First-principles data

## strontium zirconium tin oxide (Sr2ZrSnO6) in I4/m, under biaxial strain of -2% in the (110) plane
rigid-ion Morse (force field) results
energy relative to the unstrained cell: 13.39 meV/atom
mean in-plane stress, positive in tension: -8.161 GPa